Computed values

## Hf2TiCN2(010) slab in Imm2, #44, 9.0 Å film
WC results
N(E) within ~0.2 eV of E_F: 0.263 states/eV per atom